{"compound": "tetragonal Y2Ta2GeSi", "space_group": "P4mm", "method": "r²SCAN", "interband ε_2 at 0.5 eV": 24, "interband ε_2 at 0.75 eV": 21, "interband ε_2 at 1 eV": 17, "interband ε_2 at 1.25 eV": 16, "interband ε_2 at 1.5 eV": 17, "interband ε_2 at 2 eV": 18}
{"compound": "trigonal Zr3TiMn8", "space_group": "P3m1", "method": "r²SCAN", "magnetization M [μB per atom]": 0.00}
{"compound": "triclinic CeHf3O8", "space_group": "P1", "method": "r2SCAN shifted to the HSE06 gap", "direct absorption edge (α = 1 μm⁻¹) [eV]": 3.73, "calculated E_onset − E_g [eV]": 0.06, "direct absorption edge (α = 10 μm⁻¹) [eV]": 3.98, "direct optical absorption coefficient α at λ = 589 nm [per μm]": 0.00, "ideal solar cell efficiency for a 0.5 μm thick absorber with direct absorption only [%]": 0.4}
{"compound": "BaMgPdZn2", "space_group": "Imm2", "method": "r²SCAN", "product of resistivity and electron mean free path along the least favourable axis [×10⁻¹⁶ Ω m²]": 19.9}
{"compound": "orthorhombic Sr3Ag4Ge4", "space_group": "Immm", "method": "r²SCAN", "DOS at E_F [per eV per atom]": 0.39}
{"compound": "monoclinic C9H4Ag2N2O3", "space_group": "C2/c", "method": "r2SCAN+rVV10", "C–H nearest-neighbor distance [Å]": 1.08, "C–N nearest-neighbor distance [Å]": 1.16, "O–N nearest-neighbor distance [Å]": 1.23, "nearest-neighbour spacing d(C–C) [Å]": 1.24, "Ag–C nearest-neighbor distance [Å]": 2.11}
{"compound": "monoclinic Sc2Rh2Ga3Ge", "space_group": "Cm", "method": "r²SCAN", "second-order elastic constant C44 [GPa]": 81.7, "second-order elastic constant C55 [GPa]": 66.8, "second-order elastic constant C66 [GPa]": 28.3, "second-order elastic constant C15 [GPa]": 0.6, "second-order elastic constant C25 [GPa]": 4.0, "second-order elastic constant C35 [GPa]": 1.6}
{"compound": "monoclinic Ag4SF2", "space_group": "P21/m", "method": "r²SCAN", "onset of interband transitions [eV]": 0.51, "solar absorptance of an opaque sample [%]": 75, "VLT (10 nm film) [%]": 66, "spectral width of the hyperbolic regime [eV]": 0.00, "⟨ε_2^inter⟩ (800–2500 nm)": 2.2}
{"compound": "triclinic Ca2PbAlF9", "space_group": "P-1", "method": "r2SCAN+rVV10", "average Bader charge of Ca [e]": 1.69, "average Bader charge of Pb [e]": 1.66, "average Bader charge of Al [e]": 2.63, "average Bader charge of F [e]": -0.85}
{"compound": "YCo2SiP", "space_group": "I4mm", "method": "r²SCAN", "μ_Co [Bohr magnetons]": 0.72}
{"compound": "rhombohedral Tl4SmY3S8", "space_group": "R-3m", "method": "r2SCAN+rVV10", "energy separation ΔE to the next valence band [eV]": 0.70}
{"compound": "rhombohedral Mg3FeO6", "space_group": "R-3", "method": "r2SCAN+U", "formation enthalpy [eV/atom]": -2.08}
{"compound": "monoclinic Cs2GeS4", "space_group": "C2/m", "method": "r2SCAN+rVV10", "second-order elastic constant C46 [GPa]": -0.6}
{"compound": "hexagonal LaNi3Ga2", "space_group": "P6/mmm", "method": "r²SCAN", "bulk elastic modulus [GPa]": 126}
{"compound": "CaPb2P2", "space_group": "P63/mmc", "method": "HSE06", "calculated direct gap E_g^dir [eV]": 0.81, "calculated SOC-corrected band gap [eV]": 0.53, "calculated direct gap E_g,dir with spin-orbit coupling included [eV]": 0.71}
{"compound": "ScPt4ZnGa2", "space_group": "P4/mmm", "method": "r²SCAN", "interband ε_2 at 0.5 eV": 26, "interband ε_2 at 0.75 eV": 20, "interband ε_2 at 1 eV": 20, "interband ε_2 at 1.25 eV": 25, "interband ε_2 at 1.5 eV": 21, "interband ε_2 at 2 eV": 14}